PBEsol predicts that Ti₂GaN (R3m, rhombohedral) has a direction-averaged ρλ of 15.06 10⁻¹⁶ Ω m², a bulk resistivity × MFP, basal plane of 13.41 10⁻¹⁶ Ω m², an out-of-plane (c-axis) ρλ product of 19.98 10⁻¹⁶ Ω m², a Poisson's ratio (Hill) of 0.218, a longitudinal sound speed in the polycrystalline material of 7.455 km/s and an aggregate shear-wave velocity V_S of 4.475 km/s. PBEsol predicts that ScPdGa (P-6m2, hexagonal) has a direction-averaged ρλ of 12.71 10⁻¹⁶ Ω m², a bulk resistivity × MFP, basal plane of 16.45 10⁻¹⁶ Ω m², an out-of-plane (c-axis) ρλ product of 8.739 10⁻¹⁶ Ω m², a Poisson's ratio (Hill) of 0.333, a longitudinal sound speed in the polycrystalline material of 4.845 km/s and an aggregate shear-wave velocity V_S of 2.424 km/s. PBEsol predicts that MgY₂Li (P4mm, tetragonal) has a direction-averaged ρλ of 13.83 10⁻¹⁶ Ω m², a bulk resistivity × MFP, basal plane of 12.05 10⁻¹⁶ Ω m², an out-of-plane (c-axis) ρλ product of 19.62 10⁻¹⁶ Ω m², a Poisson's ratio (Hill) of 0.284, a longitudinal sound speed in the polycrystalline material of 4.162 km/s and an aggregate shear-wave velocity V_S of 2.287 km/s. r2SCAN gives BaCa (Cmmm, orthorhombic) (remark: doubtful) a direction-averaged ρλ of 28.01 10⁻¹⁶ Ω m². PBEsol predicts that NbZn₂Mg (P4/mmm, tetragonal) has a direction-averaged ρλ of 14.53 10⁻¹⁶ Ω m², a bulk resistivity × MFP, basal plane of 15.13 10⁻¹⁶ Ω m², an out-of-plane (c-axis) ρλ product of 13.45 10⁻¹⁶ Ω m², a Poisson's ratio (Hill) of 0.247, a longitudinal sound speed in the polycrystalline material of 5.545 km/s and an aggregate shear-wave velocity V_S of 3.212 km/s. PBEsol gives VMo (P4/nmm, tetragonal) a direction-averaged ρλ of 6.299 10⁻¹⁶ Ω m², a bulk resistivity × MFP, basal plane of 6.050 10⁻¹⁶ Ω m², an out-of-plane (c-axis) ρλ product of 6.864 10⁻¹⁶ Ω m², a Poisson's ratio (Hill) of 0.333, a longitudinal sound speed in the polycrystalline material of 6.437 km/s and an aggregate shear-wave velocity V_S of 3.222 km/s. PBEsol predicts that Ti₂NAs (R3m, rhombohedral) has a direction-averaged ρλ of 35.14 10⁻¹⁶ Ω m², a bulk resistivity × MFP, basal plane of 34.34 10⁻¹⁶ Ω m², an out-of-plane (c-axis) ρλ product of 36.84 10⁻¹⁶ Ω m², a Poisson's ratio (Hill) of 0.234, a longitudinal sound speed in the polycrystalline material of 7.686 km/s and an aggregate shear-wave velocity V_S of 4.526 km/s. PBEsol gives MgTi₂Zn (P4mm, tetragonal) a direction-averaged ρλ of 11.75 10⁻¹⁶ Ω m², a bulk resistivity × MFP, basal plane of 11.03 10⁻¹⁶ Ω m², a Poisson's ratio (Hill) of 0.318, a longitudinal sound speed in the polycrystalline material of 5.240 km/s, an aggregate shear-wave velocity V_S of 2.706 km/s and a Debye temperature from elastic constants of 351.9 K. PBEsol predicts that MgAgZn₂ (I-4m2, tetragonal) has a direction-averaged ρλ of 11.09 10⁻¹⁶ Ω m², a bulk resistivity × MFP, basal plane of 10.68 10⁻¹⁶ Ω m², an out-of-plane (c-axis) ρλ product of 12.01 10⁻¹⁶ Ω m², a Poisson's ratio (Hill) of 0.385, a longitudinal sound speed in the polycrystalline material of 3.908 km/s and an aggregate shear-wave velocity V_S of 1.689 km/s. PBEsol predicts that LaScGa₂ (P4/mmm, tetragonal) has a direction-averaged ρλ of 18.03 10⁻¹⁶ Ω m², a bulk resistivity × MFP, basal plane of 15.50 10⁻¹⁶ Ω m², an out-of-plane (c-axis) ρλ product of 26.82 10⁻¹⁶ Ω m² and a Poisson's ratio (Hill) of 0.284. PBEsol predicts that CaSc3 (P-6m2) has a direction-averaged ρλ of 21.09 10⁻¹⁶ Ω m², a bulk resistivity × MFP, basal plane of 20.73 10⁻¹⁶ Ω m², an out-of-plane (c-axis) ρλ product of 21.83 10⁻¹⁶ Ω m², a Poisson's ratio (Hill) of 0.284, a longitudinal sound speed in the polycrystalline material of 5.015 km/s and an aggregate shear-wave velocity V_S of 2.753 km/s. PBEsol predicts that PdAuZn (I4mm, tetragonal) has a direction-averaged ρλ of 10.79 10⁻¹⁶ Ω m², a bulk resistivity × MFP, basal plane of 11.70 10⁻¹⁶ Ω m², an out-of-plane (c-axis) ρλ product of 9.336 10⁻¹⁶ Ω m², a Poisson's ratio (Hill) of 0.407, a longitudinal sound speed in the polycrystalline material of 3.909 km/s and an aggregate shear-wave velocity V_S of 1.550 km/s.